Computed values

| crystal | space group | case | functional | remark | substitution energy [eV] |
|---|---|---|---|---|---|
| hafnium nickel silicide (HfNi2Si2) | I4/mmm | Ag substituting for Ni, 1 out of 10 | DFT (PBEsol) | - | 2.09 |
| In3AlP2As2 | Cmm2 | Sn substituting for As, 1 in 8 | DFT (PBEsol) | - | 1.68 |
| CdZn2Se2Te | Cm | Cl substituting for Se (next to 4 Zn), 1 out of 12 | DFT (PBEsol) | doubtful | 1.04 |
| Sc2Ni3Zn | P63/mmc | Ti substituting for Sc, 1 in 12 | DFT (PBEsol) | - | 0.60 |
| CaSi3 | I4/mmm | Ti substituting for Ca (17-fold site), 1 in 16 | r2SCAN+rVV10 | - | 1.61 |
| bismuth indate (BiInO3) | R3c | Ga substituting for In, 1 out of 8 | r2SCAN meta-GGA | - | -0.32 |
| Ag7Cu2 | P-3m1 | Pb substituting for Ag (site 2 of 4), 1 in 28 | r2SCAN+SOC | doubtful: it includes the strain energy of another functional's geometry | 0.60 |
| titanium tantalum vanadium carbide (TiTa2VC3) | R3m | B substituting for C (next to 3 Ta and 3 V), 1 out of 12 | DFT (PBEsol) | - | 0.47 |
| beta-B3Si | - | Se substituting for Si (site 1 of 2), 1 out of 16 | SOGGA | - | 0.56 |
| PtPd5Cu6 intermetallic | C2/m | Au substituting for Cu (next to 6 Pd and 2 Pt), 1 out of 18 | PET-OMAD-S (machine-learned potential) | - | 0.37 |
| Nb3Au2 | I4/mmm | Pb substituting for Au, 1 in 10 | HSE06 hybrid DFT | doubtful: it includes the strain energy of another functional's geometry | 0.99 |
| rhombohedral yttrium oxide chloride | - | S substituting for Cl, 1 out of 8 | rVV10 | - | 3.23 |
| silicon diphosphate (SiP2O7) | P21/c | In substituting for Si, 1 out of 4 | SevenNet-l3i5 (machine-learned potential) | - | 4.47 |
| mullite-type Bi2Al4O9 | - | Ge substituting for O (site 3 of 4), 1 out of 18 | HSE06 hybrid DFT | doubtful: it includes the strain energy of another functional's geometry | 9.63 |
| Mg2Cd2STe3 | Pm | As substituting for S, 1 out of 4 | r2SCAN meta-GGA | - | 2.47 |
| SrSn2 intermetallic | P-3m1 | Bi substituting for Sn, 1 out of 18 | BEEF-vdW | doubtful: it includes the strain energy of another functional's geometry | 0.48 |